* PtCoO2 (R-3m), +1.5% biaxial strain in the (10-10) plane: GGA-PBEsol min. optical phonon freq. at Γ (imag. as negative) 157.9 cm⁻¹
* Yb6NbO12 (R-3, #148), at the lattice parameters of Y6NbO12: r²SCAN min. optical phonon freq. at Γ (imag. as negative) 85.77 cm⁻¹
* SnPb3SeTe3 (R3m, #160): PET-OMAD-S (machine-learned potential) min. optical phonon freq. at Γ (imag. as negative) 38.11 cm⁻¹
* TaNiCu4 (F-43m, #216), at the lattice parameters of TaPtCu4: r²SCAN min. optical phonon freq. at Γ (imag. as negative) 82.04 cm⁻¹
* Sc2MgSe4 (R3m): GGA-PBEsol min. optical phonon freq. at Γ (imag. as negative) 42.78 cm⁻¹, average ε∞ 7.595, orientationally averaged refractive index in the long-wavelength limit 2.756
* In2Sb (P63/mmc), on the lattice of In2Bi: GGA-PBEsol min. optical phonon freq. at Γ (imag. as negative) -33.66 cm⁻¹
* defect chalcopyrite MnGa2Se4: HSE min. optical phonon freq. at Γ (imag. as negative) 74.69 cm⁻¹
* scheelite-type ScVO4, (001) in-plane biaxial strain of +1.5%: GGA-PBEsol min. optical phonon freq. at Γ (imag. as negative) 174.6 cm⁻¹, average ε∞ 6.143, orientationally averaged refractive index in the long-wavelength limit 2.479, birefringence Δn (ne − no) -0.167